{"compound": "ordered Cd0.75Zn0.25Te", "space_group": "I-42m", "system": "missing Zn atom (V(Zn))", "method": "r2SCAN+rVV10 with HSE06 band edges", "number of unpaired electrons per defect of charge 0": 0.00, "number of unpaired electrons per defect of charge -1": 1, "number of unpaired electrons per defect of charge -2": 0.00}
{"compound": "tetragonal scheelite BiO4V", "system": "missing Bi atom (Va(Bi))", "method": "r2SCAN with HSE06 band edges", "number of unpaired electrons per defect of charge +3": 0.00, "number of unpaired electrons per defect of charge +2": 1, "number of unpaired electrons per defect of charge +1": 0.00, "number of unpaired electrons per defect of charge -3": 0.00}
{"compound": "La3YO6", "space_group": "Ia-3", "system": "N on O's site", "method": "r2SCAN with HSE06 band edges", "number of unpaired electrons per defect of charge +3": 0.00, "number of unpaired electrons per defect of charge +2": 1, "number of unpaired electrons per defect of charge 0": 1, "number of unpaired electrons per defect of charge -1": 0.00}
{"compound": "Cl2Hg2O2Sr", "space_group": "P21/c", "system": "Li on the Hg site (Li(Hg)), site 4e at 0.4 0.67 0.37", "method": "r2SCAN with HSE06 band edges", "number of unpaired electrons per defect of charge +2": 1, "number of unpaired electrons per defect of charge +1": 0.00, "number of unpaired electrons per defect of charge 0": 1, "number of unpaired electrons per defect of charge -1": 0.00}
{"compound": "In3Ru", "space_group": "P42/mnm", "system": "interstitial H (H(i))", "method": "r2SCAN with HSE06 band edges", "number of unpaired electrons per defect of charge +1": 0.00, "number of unpaired electrons per defect of charge 0": 1}
{"compound": "FNa5Nd4O16Si4", "space_group": "I-4", "system": "P on the Si site (P(Si))", "method": "r2SCAN with HSE06 band edges", "number of unpaired electrons per defect of charge +1": 0.00, "number of unpaired electrons per defect of charge 0": 1, "number of unpaired electrons per defect of charge -1": 0.00}
{"compound": "Er2MgSe4", "space_group": "Fd-3m", "system": "Mg vacancy", "method": "r2SCAN+rVV10 with HSE06 band edges", "number of unpaired electrons per defect of charge -1": 1, "number of unpaired electrons per defect of charge -2": 0.00}
{"compound": "Ac2Cs2Se6Zr", "space_group": "C2/m", "system": "Ac antisite on the Cs site (Ac(Cs))", "method": "r2SCAN+rVV10 with HSE06 band edges", "remark": "further charges may be stable", "number of unpaired electrons per defect of charge +2": 0.00, "number of unpaired electrons per defect of charge +1": 1}
{"compound": "Sr2YTaO6", "space_group": "P21/c", "system": "Ti on Ta's site", "method": "r2SCAN with HSE06 band edges", "remark": "further charges may be stable", "number of unpaired electrons per defect of charge +1": 0.00, "number of unpaired electrons per defect of charge 0": 1, "number of unpaired electrons per defect of charge -1": 0.00, "number of unpaired electrons per defect of charge -2": 1}
{"compound": "polar orthorhombic O2Zr", "system": "interstitial Mg (Mg(i))", "method": "r2SCAN with HSE06 band edges", "remark": "further charges may be stable", "number of unpaired electrons per defect of charge +2": 0.00, "number of unpaired electrons per defect of charge +1": 1}
{"compound": "N3NbSr2", "space_group": "C2/c", "system": "vanadium on the Nb site", "method": "r2SCAN with HSE06 band edges", "remark": "further charges may be stable", "number of unpaired electrons per defect of charge +4": 0.00, "number of unpaired electrons per defect of charge +1": 1, "number of unpaired electrons per defect of charge 0": 0.00, "number of unpaired electrons per defect of charge -1": 1}
{"compound": "LiAg2PS4", "space_group": "I-42m", "system": "Cd on Ag's site", "method": "r2SCAN with HSE06 band edges", "number of unpaired electrons per defect of charge +1": 0.00, "number of unpaired electrons per defect of charge 0": 1, "number of unpaired electrons per defect of charge -1": 0.00}
{"compound": "Ba2Na2O2S4U", "space_group": "P-1", "system": "K on the Ba site (K(Ba))", "method": "r2SCAN with HSE06 band edges", "remark": "further charges may be stable", "number of unpaired electrons per defect of charge 0": 1, "number of unpaired electrons per defect of charge -1": 0.00}
{"compound": "ordered Hf0.875Zr0.125O2", "space_group": "P-1", "system": "missing O atom (V(O)), site 2i at 0.24 0.95 0.36", "method": "r2SCAN with HSE06 band edges", "remark": "further charges may be stable", "number of unpaired electrons per defect of charge +2": 0.00, "number of unpaired electrons per defect of charge +1": 1, "number of unpaired electrons per defect of charge 0": 0.00}
{"compound": "Cu2CdSiS4", "space_group": "Pmn21", "system": "N on S's site, site 2a at 0 0.71 0.34", "method": "r2SCAN with HSE06 band edges", "remark": "further charges may be stable", "number of unpaired electrons per defect of charge 0": 1, "number of unpaired electrons per defect of charge -1": 0.00}
{"compound": "Al2Ca2O5", "space_group": "Fmmm", "system": "missing O atom (V(O)), site 8f at 0.25 0.25 0.25", "method": "r2SCAN with HSE06 band edges", "remark": "further charges may be stable", "number of unpaired electrons per defect of charge +2": 0.00, "number of unpaired electrons per defect of charge +1": 1, "number of unpaired electrons per defect of charge 0": 0.00}